First-principles data

surface reaction CH2NH* → CH2N* + H* on the Si-terminated PtSi(011) surface (axes b < a < c) by harmonic transition-state theory on RPBE//rev-vdW-DF2 → lg(k_fwd/s⁻¹) at 200 °C 0.2, lg(k_fwd/s⁻¹) at 300 °C 2.6, lg(k_fwd/s⁻¹) at 400 °C 4.3, log10 of the reverse rate constant in s⁻¹ at 300 °C, per site at unit coverages 1.8, log10 of the reaction probability per gas-surface collision at 300 °C -2.3
surface reaction CH3C(O)O_ads → CH2C(O)O_ads + H_ads on single-crystal Mo(110) by harmonic transition-state theory on RPBE//rev-vdW-DF2 → lg(k_fwd/s⁻¹) at 200 °C 5.5, lg(k_fwd/s⁻¹) at 300 °C 6.8, lg(k_fwd/s⁻¹) at 400 °C 7.7, log10 of the reverse rate constant in s⁻¹ at 300 °C, per site at unit coverages 5.3
reaction AlH(Cp)* → Al(Cp)* + H* on Al-terminated Al3Ti(110) by harmonic transition-state theory on r2SCAN+rVV10//rev-vdW-DF2 (remark: the same calculation in rev-vdW-DF2 missed its lab check on barriers) → lg(k_fwd/s⁻¹) at 200 °C 9.8, lg(k_fwd/s⁻¹) at 300 °C 10.4, lg(k_fwd/s⁻¹) at 400 °C 10.9, log10 of the reverse rate constant in s⁻¹ at 300 °C, per site at unit coverages 9.9
the reaction Ni(CH2CHCH2)(Cp)* → Ni(Cp)* + CH2CHCH2* on Al/Ni-terminated NiAl(110) by harmonic transition-state theory on r2SCAN+rVV10//rev-vdW-DF2 (remark: the same calculation in rev-vdW-DF2 missed its lab check on barriers; DFT didn't follow the whole path) → lg(k_fwd/s⁻¹) at 200 °C 0.0, lg(k_fwd/s⁻¹) at 300 °C 2.1, lg(k_fwd/s⁻¹) at 400 °C 3.5, log10 of the reverse rate constant in s⁻¹ at 300 °C, per site at unit coverages -10.3, log10 of the reaction probability per gas-surface collision at 300 °C -9.1
dissociation step Mo(HF)NF3(ad) → MoNF3(ad) + HF(ad) on β-Mo2N(001) with mixed Mo/N termination by harmonic transition-state theory on rev-vdW-DF2 (remark: this method missed its lab check on barriers) → lg(k_fwd/s⁻¹) at 200 °C 10.4, lg(k_fwd/s⁻¹) at 300 °C 10.8, lg(k_fwd/s⁻¹) at 400 °C 11.2
the reaction CNH2* → NH2* + C* on Al-terminated Al3Ta(110) by harmonic transition-state theory on rev-vdW-DF2 (remark: this method missed its lab check on barriers) → lg(k_fwd/s⁻¹) at 200 °C 5.5, lg(k_fwd/s⁻¹) at 300 °C 6.9, lg(k_fwd/s⁻¹) at 400 °C 7.9
formation of acac* and O* from CH3C(O)2CHC(CH3)O* on the (10-15) surface of Ru, acac: acetylacetonate by harmonic transition-state theory on RPBE//rev-vdW-DF2 → lg(k_fwd/s⁻¹) at 200 °C 12.0, lg(k_fwd/s⁻¹) at 300 °C 12.3, lg(k_fwd/s⁻¹) at 400 °C 12.5, log10 of the reverse rate constant in s⁻¹ at 300 °C, per site at unit coverages -3.2
Ti(C6H6)2* → Ti(C6H6)* + C6H6* on Si-terminated C54-TiSi2(111) by harmonic transition-state theory on r2SCAN+rVV10//rev-vdW-DF2 (remark: the same calculation in rev-vdW-DF2 missed its lab check on barriers; the saddle is mainly another motion than the bond's breaking) → lg(k_fwd/s⁻¹) at 200 °C 6.4, lg(k_fwd/s⁻¹) at 300 °C 7.6, lg(k_fwd/s⁻¹) at 400 °C 8.5, log10 of the reverse rate constant in s⁻¹ at 300 °C, per site at unit coverages -6.2, log10 of the reaction probability per gas-surface collision at 300 °C -0.5
CH3CH2CH2CH* → CH3CH2CH2C* + H* on Ni/Si-terminated NiSi(111) by harmonic transition-state theory on rev-vdW-DF2 (remark: this method missed its lab check on barriers) → lg(k_fwd/s⁻¹) at 200 °C 2.5, lg(k_fwd/s⁻¹) at 300 °C 4.4, lg(k_fwd/s⁻¹) at 400 °C 5.7, log10 of the reverse rate constant in s⁻¹ at 300 °C, per site at unit coverages 3.5
surface reaction CHCC(C)CHCHC_ads → CCHCHC(C)CC_ads + H_ads on single-crystal Ir(211) by harmonic transition-state theory on optB88-vdW//rev-vdW-DF2 (remark: the same calculation in rev-vdW-DF2 missed its lab check on barriers) → lg(k_fwd/s⁻¹) at 200 °C 4.5, lg(k_fwd/s⁻¹) at 300 °C 6.1, lg(k_fwd/s⁻¹) at 400 °C 7.2, log10 of the reverse rate constant in s⁻¹ at 300 °C, per site at unit coverages 5.7
surface reaction CH2CO_ads → CHCO_ads + H_ads on single-crystal Pt(111) by harmonic transition-state theory on optB88-vdW//rev-vdW-DF2 (remark: the same calculation in rev-vdW-DF2 missed its lab check on barriers) → lg(k_fwd/s⁻¹) at 200 °C 5.2, lg(k_fwd/s⁻¹) at 300 °C 6.5, lg(k_fwd/s⁻¹) at 400 °C 7.5, log10 of the reverse rate constant in s⁻¹ at 300 °C, per site at unit coverages 6.1, log10 of the reaction probability per gas-surface collision at 300 °C 0.0
the reaction Rh(EtCp)(cod)* + H* → Rh(cod)* + EtCpH* on Rh(211), EtCpH: 1-ethylcyclopentadiene, cod: 1,5-cyclooctadiene by harmonic transition-state theory on RPBE//rev-vdW-DF2 (remark: the barrier may be far too high, as the path may not begin at the reactant's lowest pose; only an estimate, as no saddle converged) → log10 of the forward rate constant in site⁻¹ s⁻¹ at 200 °C and unit coverages 2.5, log10 of the forward rate constant in site⁻¹ s⁻¹ at 300 °C and unit coverages 4.6, log10 of the forward rate constant in site⁻¹ s⁻¹ at 400 °C and unit coverages 6.2, log10 of the reverse rate constant in s⁻¹ at 300 °C, per site at unit coverages -13.6